DFT results

reactant complex of the gas-phase abstraction Ru(C6H6)(chd) + CH3 → Ru(cyclo[CH2CHCHCHCHCH])(C6H6) + CH4, doublet; chd: 1,3-cyclohexadiene by PW6B95-D3(BJ)//ωB97X-D3(BJ) (remark: not checked against measurements) => relative enthalpy at 298 K (vs. separated reactants) -4.8 kJ/mol
reactant complex of the gas-phase protolysis Rh(Me-amd)(CO)2 + HCl → RhCl(CO)2 + HMe-amd, singlet; HMe-amd: N,N'-dimethylacetamidine, Me-amd: N,N'-dimethylacetamidinate by r²SCAN-D4//ωB97X-D3(BJ) (remark: not checked against measurements) => relative enthalpy at 298 K (vs. separated reactants) -35.2 kJ/mol
reactant complex of the gas-phase oxidative addition Ru(dmbd)(CO)2 + HI → RuH(dmbd)I(CO)2, singlet; dmbd: 2,3-dimethylbutadiene by r²SCAN-D4//ωB97X-D3(BJ) (remark: not checked against measurements) => relative enthalpy at 298 K (vs. separated reactants) -61.9 kJ/mol
pre-reactive complex for the protonolysis reaction SiHCl₃ + N₂H₄ → SiHCl₂NHNH₂ + HCl in the gas phase, S = 0 by r²SCAN-D4//ωB97X-D3(BJ) (remark: not checked against measurements) => relative enthalpy at 298 K (vs. separated reactants) -34.3 kJ/mol
MoO₂Br₂···H pre-reaction complex for gas-phase abstraction leading to MoO₂Br + HBr, multiplicity = 2 by r²SCAN-D4//ωB97X-D3(BJ) (remark: not checked against measurements) => relative enthalpy at 298 K (vs. separated reactants) -27.7 kJ/mol
the reactant complex of the gas-phase ligand exchange Cu(acac)2 + AlH3 → CuH(acac) + AlH2(acac), doublet; acac: acetylacetonate by ωB97M-V//ωB97X-D3(BJ) (remark: not checked against measurements) => relative enthalpy at 298 K (vs. separated reactants) -108.5 kJ/mol
the reactant complex of the gas-phase reaction HfCpCl3 + HOSiH2OSiH2OH → Hf(OSiH2OSiH2OH)Cl3 + CpH, singlet; second reactant: a molecular model of a pair of neighbouring silanols; surface modeled: silica by PW6B95-D3(BJ)//ωB97X-D3(BJ) (remark: not checked against measurements) => relative enthalpy at 298 K (vs. separated reactants) -98.9 kJ/mol
the reactant complex of the gas-phase abstraction Ru(EtCp)(dmpd) + OH → Ru(cyclo[C(CHCH3)CHCHCHCH])(dmpd) + H2O, doublet; dmpd: 2,4-dimethylpentadienyl by ωB97M-V//ωB97X-D3(BJ) (remark: not checked against measurements) => relative enthalpy at 298 K (vs. separated reactants) -40.1 kJ/mol
pre-reactive complex for HfCl₄ + B(OH)(OSiH₃)₂ → Hf(OB(OSiH₃)₂)Cl₃ + HCl (gas phase), singlet; second reactant: a molecular model of boron's hydroxyl; surface modeled: silica by PW6B95-D3(BJ)//ωB97X-D3(BJ) (remark: not checked against measurements) => relative enthalpy at 298 K (vs. separated reactants) -61.9 kJ/mol
ligand-transfer intermediate in the gas-phase reaction TaF₅ + AlI₃ → TaF₄I + AlFI₂, singlet state, after bond formation but before bond cleavage by r²SCAN-D4//ωB97X-D3(BJ) (remark: not checked against measurements) => relative enthalpy at 298 K (vs. separated reactants) -103.2 kJ/mol
reactant complex of the gas-phase reaction HfCp2Cl2 + Si(OH)(CH3)(OSiH3)2 → Hf(OSi(CH3)(OSiH3)2)CpCl2 + CpH, singlet; second reactant: a molecular model of a silanol beside a methyl; surface modeled: a low-k organosilicate by ωB97M-V//ωB97X-D3(BJ) (remark: not checked against measurements) => relative enthalpy at 298 K (vs. separated reactants) -40.7 kJ/mol
reactant complex of the gas-phase reaction HfCp2Cl2 + SiH3OSiOSiH3 → Hf(SiCl(OSiH3)2)Cp2Cl, singlet; second reactant: a molecular model of a twofold Si, which is a silylene; surface modeled: silica by ωB97M-V//ωB97X-D3(BJ) (remark: not checked against measurements) => relative enthalpy at 298 K (vs. separated reactants) -30.8 kJ/mol